First-principles data

formula; case; functional; remark; IR intensity per cell with the field normal to the surface [km/mol]
bare Si(001) slab with the (2×1) reconstruction; band of the bend of GeH bonded to three Si (2 modes per cell) at the reacting site after the step AsH3(g) → AsH2* + H* (at neighbouring atoms of two dimers in one row (bare Ge and bare Ge)), A_cell = 2.4 nm²; PBEsol; "not checked against measurements; the product may have lower forms"; 0.0
a-SiO₂ surface at a coverage of 4.1 OH/nm²; "band of the bend of OH bonded to Si (mixed with the Si-O stretch of OH bonded to Si; motion of the slab's own bonds; one mode per cell) at the reacting site after the step O-H* + (O)2HfCl2* → (O)3HfCl* + HCl (earlier: HfCl4 binds at O-H and loses Cl as HCl, then the grafted group loses Cl as HCl to another O-H), A_cell = 1.5 nm²"; r2SCAN+rVV10; "not checked against measurements; one small patch, and a learned potential made the glass; the product may have lower forms; less sure, as it couples to atoms that were held"; 40